Calculated properties

We ran HSE on a lithium-on-tungsten substitution in 2H-tungsten disulfide [P63/mmc] (remark: this charge state isn't settled) and found that its shortest Li–S separation, defect charge 0 is 2.45 Å, its distance of the Li atom from the lattice site, charge 0 is 0.01 Å, its shortest Li–S separation, defect charge -1 is 2.44 Å, its distance of the Li atom from the lattice site, charge -1 is 0.02 Å, its shortest Li–S separation, defect charge -2 is 2.44 Å and its distance of the Li atom from the lattice site, charge -2 is 0.05 Å.